Calculated properties

According to HSE06 ΔSCF on r2SCAN geometries, the point defect As$_\text{Ga}$ in hexagonal GaN (charge 0, atom: N with 1 As at 1.93 Å and 3 Ga at 1.96 to 2.00 Å, 1.9 Å from the defect) (remark: such values missed their lab check) has a N 1s core-electron binding energy shift (ΔCEBE) relative to the pristine lattice of 0.47 eV.
At the r²SCAN level, an O atom (neighbours Ga at 1.83 Å (which has 4 O), Ga at 1.90 Å (4 O), In at 2.16 Å (5 O); 2.46 Å from the defect) at an O vacancy (charge +1; the missing O was bonded to 1 In and 2 Ga; nearest metals Ga at 2.1 Å, In at 2.1 Å, Ga at 2.6 Å, Ga at 2.9 Å and Ga at 3.4 Å) in amorphous ternary oxide containing indium and gallium in a mole ratio of 1 to 5 (remark: not checked against measurements; a learned potential made the glass; it may ionize in a larger cell; this form is never the stable one in HSE06) shows a ¹⁷O isotropic hfcc of -147 MHz, a principal ¹⁷O hyperfine coupling constant of smallest magnitude of -138 MHz, an intermediate-magnitude ¹⁷O A-tensor principal component of -140 MHz and a ¹⁷O HFC tensor principal value of greatest magnitude of -163 MHz.
At the r²SCAN level, an O atom (bonded to 1 Ga and 3 Zn; 2.97 Å from the defect) at an O vacancy holding one H (charge -1; as H on metal; the missing O was bonded to 2 Ga and 1 Zn; nearest metals Ga at 1.8 Å, Zn at 1.9 Å, Ga at 2.7 Å, Ga at 3.1 Å and Ga at 3.4 Å) in amorphous mixed oxide of indium, gallium and zinc in the atomic proportions 1:1:4 (remark: such values missed their lab check; a learned potential made the glass; it may ionize in a larger cell; metals trap two of the electrons, and in HSE06 such forms are almost never as stable as charge +1) shows a C_Q(¹⁷O) of -2.61 MHz and a quadrupolar asymmetry parameter η$_Q$ of 0.21.
According to HSE, the point defect Rh$_\text{Zr}$ in monoclinic ZrO$_2$ (total magnetic moment 1 μB for q = -4 and 0 μB for q = -5, metastable configuration at q = -5) (remark: one charge is never the lowest (negative U); it has rearranged away from the named sites; a lower electronic state was found; such energies were too low in their lab check) has an E$_{opt}$ (vertical), electron photoionization to the conduction band from charge -5 of 1.63 eV.
According to rev-vdW-DF2, the reaction Ru(EtCp)(dmpd)* + O* → Ru(dmpd)* + cyclo[C(CH2CH3)(O)CHCHCHCH]* on Ru(0001) (dmpd: 2,4-dimethylpentadienyl) (remark: this method missed its lab check; an adsorbed state has a lower form, perhaps behind a barrier; a lower path, on which other bonds change too, may exist; a lower minimum lies just before the saddle; only an estimate, as no saddle converged) has an E$_{TS}$ − E$_{IS}$, with the reactants adsorbed separately as the initial state of 2.44 eV.
At the HSE level, the (Al$_\text{Si}$–C$_\text{Si}$) defect complex in β-Si$_3$N$_4$ (charge 0, spin 1/2, about C1 symmetry, nucleus: N with 3 Si at 1.74 to 1.75 Å, 2.82 Å from the atom with the most spin) shows an isotropic part of the nitrogen-14 hyperfine tensor of 5.03 MHz, a ¹⁴N dipolar HFCC A$_{dip}$ (A∥ = A$_{iso}$ + 2A_dip) of 3.06 MHz, a ¹⁴N quadrupole coupling constant e²qQ/h of -2.01 MHz, an electric field gradient asymmetry parameter of 0.19, an integrated spin magnetization in the atom's Voronoi volume of 0.052 electrons and a s-orbital spin population in the atom's PAW sphere of 0.002 electrons.
At the r²SCAN level, the (Si$_\text{Hf}$–Ti$_\text{Hf}$) defect complex in monoclinic HfO$_2$ (charge 0, C1 symmetry, local vibrational mode: the highest of 2, mainly a stretch of O-Si) (remark: its lab check passed, but had no case like this) shows a harmonic wavenumber of 931 cm⁻¹, a harmonic frequency with the defect's ²⁸Si replaced by ³⁰Si of 926 cm⁻¹ and a harmonic wavenumber after ¹⁶O → ¹⁸O isotopic substitution of one oxygen atom 1.65 Å from the defect's silicon of 893 cm⁻¹.
According to ωB97X-D3(BJ), the gas-phase reaction HfCp2Cl2 + HOSiH2OSiH2OH → Hf(OSiH2OSiH2OH)Cp2Cl + HCl (second reactant: a molecular model of a pair of neighbouring silanols; surface modeled: silica) has a Hf–Cl interatomic distance for the bond that reacts in the first reactant of 2.41 Å, a Hf-Cl Mayer BO (reacting bond, reactant 1) of 1.03, a Hirshfeld atomic charge on hafnium in reactant 1 of 0.51 e, a H-O distance (shorter reacting bond in the second reactant) of 0.96 Å, a H-O Mayer bond order (shorter reacting bond in the second reactant) of 0.94 and a H-O distance (longer reacting bond in the second reactant) of 0.97 Å.
According to scalar-relativistic r2SCAN, a two-atom system of uncharged K and As in free space (lowest state found, φ defined by V(r) = (Z_1Z_2e²/4πε_0r)φ(r)) (remark: not checked against measurements) has a screening function of the repulsive pair potential at 0.5 Å of 0.0657, a screening function of the repulsive pair potential at 0.6 Å of 0.0433, a screening function of the repulsive pair potential at 0.7 Å of 0.0304, a screening function of the repulsive pair potential at 0.8 Å of 0.0225, a screening function of the repulsive pair potential at 0.9 Å of 0.0168 and a screening function of the repulsive pair potential at 1 Å of 0.0124.
According to PBEsol ΔSCF on r2SCAN geometries, the point defect Ti$_\text{B}$ in c-BAs (charge +1, atom: As with 3 B at 2.03 to 2.11 Å and 1 Ti at 2.33 Å, 2.3 Å from the defect) (remark: such values missed their lab check) has an As 3d core-electron binding energy shift (ΔCEBE) relative to the pristine lattice of -0.03 eV.
According to GGA-PBEsol, rutile TiO$_2$ with 2 Al_Ti and 1 V_O per 8-f.u. cell (lowest arrangement found, (101) film strained 50% of the way to the lattice of SnO2, space group P1) (remark: not checked against measurements) has a min. optical phonon freq. at Γ (23 atoms/cell, no NAC) of 79 cm⁻¹ and a maximum optical phonon frequency at Γ (23-atom cell, LO–TO splitting neglected) of 834 cm⁻¹.
At the HISS level, N on O's site in amorphous In-Zn oxide (In:Zn = 2:1) (at an O site originally bonded to Zn at 1.94 Å, Zn at 2.03 Å, In at 2.19 Å, In at 2.20 Å) (remark: a learned potential made the glass; not checked against measurements, and a related check on crystals missed; a single hole may be bound too weakly; one site in one model) shows a correlation energy U of 0.17 eV.
According to r2SCAN-D4//ωB97X-D3(BJ), the gas-phase electron-impact dissociative ionization WSCl$_3$ + e⁻ → S⁺ + WCl$_3$ + 2e⁻ (remark: not checked against measurements) has a thermochemical reaction threshold ΔE(0 K) of 15.54 eV.
According to LAK on r2SCAN geometries, a Zn atom (neighbours O at 1.87, 1.91, 1.94 and 2.07 Å; H at 1.76 Å; nearest metal Zn at 2.79 Å; 1.76 Å from the defect) at interstitial H (charge 0; as H on metal; nearest metals Zn at 1.6 Å, Zn at 1.8 Å, Zn at 2.4 Å, Zn at 3.2 Å and Zn at 3.3 Å) in amorphous mixed oxide of indium, gallium and zinc in the atomic proportions 5:1:6 (remark: a learned potential made the glass; the structure isn't a minimum in HSE06; the isotropic part lacks core polarization; this form is never the stable one in HSE06) has a ⁶⁷Zn isotropic hf coupling of -52.0 MHz, a ⁶⁷Zn hyperfine principal value (smallest in magnitude) of -24.4 MHz, an intermediate-magnitude ⁶⁷Zn A-tensor principal component of -52.3 MHz and a ⁶⁷Zn hyperfine coupling A$_{zz}$ (largest-magnitude principal value) of -79.3 MHz.
According to GGA-PBEsol, the point defect H$_\text{i}$ in CuAl$_2$ (space group I4/mcm) (remark: not checked against measurements) has a defect formation energy relative to the lowest-energy H site at the Cu-rich limit where a native defect becomes spontaneous of 0.00 eV, a defect formation energy relative to the lowest-energy H site at the Al-rich limit where a native defect becomes spontaneous of 0.00 eV and a relative formation energy of H (most stable site = 0) at chemical potentials midway between the two limits of 0.00 eV.
According to scalar-relativistic r2SCAN, a two-atom system of uncharged He and W in free space (energetically lowest electronic state obtained) has an energy of the HOMO with the atoms 0.35 Å apart of -5.25 eV, an energy of the HOMO with the atoms 0.4 Å apart of -5.26 eV, an energy of the HOMO with the atoms 0.45 Å apart of -5.28 eV, an energy of the HOMO with the atoms 0.5 Å apart of -5.28 eV, an energy of the HOMO with the atoms 0.6 Å apart of -5.28 eV and an energy of the HOMO with the atoms 0.7 Å apart of -5.07 eV.
According to ωB97M-V//r2SCAN+rVV10, the reaction InCl3(N2H4)2* + 3 H* (on O) → In vacancy holding 3 H + InCl3(N2H4)2(g) at a top In atom (originally bonded to 5 O) on clean (111) surface of bixbyite In$_2$O$_3$ (simulation cell with a 1.78 nm² cross-section parallel to the surface) (remark: not checked against measurements; a state may be metastable) has a desorption energy of the etching product of 3.39 eV.
At the rev-vdW-DF2 level, the reaction 8 Al(CH3CH(CH2)CH3)3(g) + TaCl5(g) → Al3Ta(s) + 5 Al(CH3CH(CH2)CH3)2Cl(g) + 14 CH3C(CH2)CH3(g) + 7 H2(g) (remark: this method missed its lab check, putting depositions too far uphill) shows a reaction energy without zero-point or thermal corrections of 6.42 eV, a Gibbs free energy of reaction at 200 °C and 1 bar partial pressure of each gas of -7.73 eV, a Gibbs free energy of reaction at 300 °C and 1 bar partial pressure of each gas of -10.26 eV and a Gibbs free energy of reaction at 400 °C and 1 bar partial pressure of each gas of -12.79 eV.
According to GGA-PBEsol, a perovskite cell of 8 SrTiO$_3$ units with 1 of its titanium atoms replaced by zirconium (stress-free, space group R3, pseudocubic axes a ≤ b ≤ c) (remark: not checked against measurements; omits the quantum motion that keeps real SrTiO3 non-polar; includes local shifts around the defects) has an average Ti polar off-centering along a of 0.074 Å, a mean polar displacement Δ_Ti along b of 0.074 Å and a mean Ti polar displacement along the c axis of 0.074 Å.
According to r2SCAN+rVV10, the reaction MoOCl4 → MoOCl3* + Cl* (dissociative adsorption) on uncovered Co(0001) surface (cell cross-section 0.84 nm² parallel to the surface) has a TS bond length of the Mo–Cl bond that is cleaved of 3.18 Å and a lower bound on the imaginary frequency of the transition state of 94 cm⁻¹.
At the r2SCAN + Landauer transport level, the symmetric tilt grain boundary (103)[010] of C11b-type MoSi$_2$ (remark: this method missed its lab check on pure metals' clean boundaries; sensitive to the cell, as the crystal has few channels) shows a resistance–area product (RA) of 8.37 fΩ m², a mean electron reflection probability of 53.6 % and a Landauer conductance per unit area of 0.06404 ×10¹⁵ S/m².
According to r²SCAN, the point defect Ta$_\text{i}$ in GeSi$_3$ (space group P-4m2) (alloy with an ordered atomic arrangement) (remark: this charge state isn't settled) has a nearest-neighbor Ta-Si distance (charge state +2) of 2.48 Å and a nearest-neighbor Ta-Si distance (charge state +1) of 2.44 Å.
At the ωB97M-V/SMD//B3LYP-D4 level, the second transition state in the aqueous cleavage of the Si-Si bond of SiH2-Si on an edge of a ten-atom cage cut from silicon and capped with H, as on a (100) face (a cluster model of silicon) by water (3 further explicit waters, in pure water, direct path with no adduct; at this point: 2 H transfers) shows an IAO atomic charge at the Si centre of 0.88 e and an IAO charge on the leaving Si of -0.20 e.
According to harmonic transition-state theory on r2SCAN+rVV10//rev-vdW-DF2, the elementary step AlH(CH$_3$)F* → AlHF* + CH$_3$* on RhAl(110) with mixed Al/Rh termination (remark: the same calculation in rev-vdW-DF2 missed its lab check on barriers) has a log10 k$_f$(200 °C) in s⁻¹ of 5.2, a log10 k$_f$(300 °C) in s⁻¹ of 6.5, a log10 k$_f$(400 °C) in s⁻¹ of 7.4 and a log10 of the reaction probability per incident gas molecule at 300 °C of 0.0.